Computed values

Within r²SCAN+rVV10, rock salt Al0.75Sc0.25N with Ca on 4.17% of the cation sites and Hf on 4.17% of the cation sites (stress-free, one quasi-random Al32Sc12Hf2Ca2N48 cell) is found to have an effective CN of Hf of 5.9, a mean bond length at Hf sites of 2.149 Å, an effective CN of N of 5.7 and a mean bond length at N sites of 2.100 Å.